First-principles data

Within PBEsol on HSE06 geometries, C on O's site next to Y on Zr's site in monoclinic ZrO2 (P21/c) (charge +2, spin 1/2, on the O site with 3 Zr at a mean 2.09 Å, about C1 symmetry, nucleus: Zr with 6 O at 2.07 to 2.24 Å and 1 C at 2.31 Å, 2.31 Å from the atom with the most spin) (remark: the isotropic part lacks core polarization) is found to have a Zr-91 spin-dipolar hyperfine constant A_dip (A∥ = A_iso + 2A_dip) of -11.8 MHz.